DFT results

compound, symmetry, case, theory, result
YMnSn2, Pbam, -, r2SCAN, largest atom-resolved magnetic moment 3.95 μB; spontaneous magnetization 0.47 T; abs(P(EF)) 9 %; energy advantage of parallel spin alignment over the best alternative arrangement 6 meV per magnetic atom
Ca2Eu2In2N, I4_1/amd, (101) facet, r2SCAN, surface energy 0.7 J m⁻²
YO(OH), P21/m, -, r2SCAN, separation between the self-trapped electron level and the bottom of the conduction band 2.52 eV; stabilization energy due to electron self-trapping 0.43 eV; depth of the self-trapped electron level on Y 0.00 eV
Ca2Ni6SiC, R-3m, -, HSE06, theoretical band gap 0.0 eV